compound & space group & system & theory & remark & result \\
\hline
an O vacancy near the interface of amorphous SiO2 on monolayer MoS2 & - & 6.1 Å into the amorphous SiO2 from interface 1, at a site bonded to 2 Si & HSE06+D3(BJ) & one site in one model; this method missed its lab check & energy separation from the monolayer MoS$_2$ VBM up to the (+2/0) transition level 0.37 eV; (+2/0) defect level below E$_C$ of 1L MoS$_2$ 1.75 eV; E(+2/0) − E$_V$, with E$_V$ of amorphous SiO$_2$ 3.10 eV; separation between the amorphous SiO$_2$ conduction-band edge and the +2/0 trap level, E$_C$ − E$_t$ 4.37 eV \\
unpassivated InP(110) surface & - & etch step (*F)(*P)(*PF)2InF2 → the surface without it + InF3(g) (InF3 leaving; once the site has reacted with 3 F2), surface area of 1.47 nm² per cell & HSE06-D3(BJ)//r²SCAN+rVV10 & not checked against measurements; a lower path may exist; it's only for a move to another site; the saddle may be that of another motion & activation energy E$_a$ 0.74 eV; reverse activation energy from an intermediate 0.69 eV \\
rhombohedral BaTiO$_3$ & R3m & potassium replacing barium & HSE06 & - & r$_{min}$(K–O), charge state q = +1 2.54 Å; distance of the K atom from the lattice site, charge +1 0.12 Å; r$_{min}$(K–O), charge state q = -1 2.79 Å; distance of the K atom from the lattice site, charge -1 0.02 Å \\
aqueous oxidation of the Si-H bond of Si(OH)3-H by peracetic acid with HF & - & microsolvated with 3 more H2O, 1 mol/L etchant, pre-formed etchant complex, alternative route, oxidation in several steps & ωB97M-V/C-PCM//B3LYP-D4 & this method missed its lab check & ΔG‡ at 25 °C (maximum rise in G from the reactants or any prior minimum) 112.0 kJ mol⁻¹ \\
clean Pt(111) & - & ordered monolayer of the alkyne C6H10 (R-C≡CH → RCC* + ½ H2, R = butyl), areal density 4.28 nm⁻², 2-molecule supercell & rev-vdW-DF2 & this kind of calculation missed its lab check; such tilts were far too large; includes a rearrangement of the surface & mean chain tilt from the substrate normal 35 deg \\
clean Si(100)-p(2×2) with buckled dimers & - & Mo atom (bonded to 2 O and 2 Cl) of intact adsorbed MoO2Cl2, adsorbate coverage of 0.85 per nm² & r²SCAN on r²SCAN+rVV10 geometries & at best metastable, as a reacted form is lower & net Bader charge of the molybdenum atom in the ground state 1.96 e; spin magnetic moment localised on the molybdenum site in the ground state (GS) 1.60 μ_B \\
hydroxylated α-Al$_2$O$_3$(0001) surface bearing 15.3 bridging OH per nm² & - & reaction O-H* + SiH3Cl → O-SiH3* + HCl (first ligand exchange), in-plane supercell area of 1.37 nm² & rev-vdW-DF2//r²SCAN+rVV10 & not checked against measurements & ΔE$_{ads}$ of the pre-reaction complex (negative when bound) -0.42 eV; overall reaction energy ΔE (isolated reactants → isolated products) 0.02 eV; overall reaction energy at the most favourable site found (isolated reactants → isolated products) -0.20 eV \\
dissociation of adsorbed RuO$_4$ into adsorbed RuO$_3$ and O on CO-precovered Ru(10$\bar{1}$5) (8.9 CO per nm²) & - & in-plane cell area 1.35 nm² & rev-vdW-DF2 & this method missed its lab check on clean surfaces' barriers; the layer rearranges into a higher form than its reference, and a lower one may exist; the barrier may be too high, as the path starts above the reactants' lowest state; the search may have missed a lower arrangement of the layer; the saddle is mainly another motion than the bond's breaking & activation barrier relative to the adsorbed reactant 0.27 eV \\
single Zr atom adsorbed on Rh(111) & - & - & transition-state theory on RPBE with PBEsol's prefactor & the same calculation in r2SCAN+rVV10 missed its lab check on barriers & hopping rate per path in the easiest direction at 25 °C 5.5e+07 s⁻¹; hopping rate per path in the easiest direction at 100 °C 4.7e+08 s⁻¹; hopping rate per path in the easiest direction at 250 °C 5.3e+09 s⁻¹; hopping rate per path in the easiest direction at 400 °C 2e+10 s⁻¹ \\
bare (0001) β-Si$_3$N$_4$ & - & surface Si atom (bonded to 3 N, and to O of the adsorbate; 0.2 Å below the adsorbate-free surface's top heavy atom; one of 2 alike) beside reacted H2O2 (split into 2 × OH (on Si)), adsorbate coverage of 0.67 per nm² & r²SCAN ΔSCF on r²SCAN+rVV10 geometries & its lab check passed, but had no case like this; the surface is metastable, as it has a lower form; other products may be lower & Si 2p3/2 core-level binding energy (CLBE, from the surface's pre-adsorption vacuum level, aligned to one measured peak) 106.47 eV; ΔE$_B$(Si 2p3/2) relative to the substrate line -0.34 eV; Si 2p3/2 initial-state shift vs. the substrate line -0.08 eV; Si 2p3/2 XPS shift due to final-state effects, measured from the substrate's own peak -0.26 eV \\
α-quartz GeO$_2$ & - & Al$_{i}$ diffusion, path: the lowest for long-range travel, charge +1 & HSE06 & not checked against measurements & migration barrier 2.97 eV; migration volume (positive if pressure raises the barrier) -32.6 Å^3; slope of migration energy vs. tensile biaxial strain in the (001) plane 122 meV/%; minimum strain derivative of the migration barrier over orientations, uniaxial stress along [100] (tensile strain positive) 16 meV/%; (∂E$_m$/∂ε)_max over orientations, uniaxial stress along [100], tension positive 76 meV/% \\
hydroxyl-covered wurtzite-type ZnO(0001) bearing 5.6 bridge-bonded OH groups per square nanometer & - & C atom (in C3H9Sn; bonded to 3 H and Sn; one of 3 alike) of the adsorbed product of the step O-H* + SnMe4 → O-SnMe3* + CH4, adsorbate coverage of 0.92 per nm² & PBEsol ΔSCF on r²SCAN+rVV10 geometries & its lab check passed, but had no case like this; the slab has an unscreened polarization field; the slab's own field lowers the top's lines by roughly 0.2 eV against the substrate's; the product may have lower forms & C 1s core-level binding energy (CLBE, from the surface's pre-adsorption vacuum level, aligned to one measured peak) 288.28 eV \\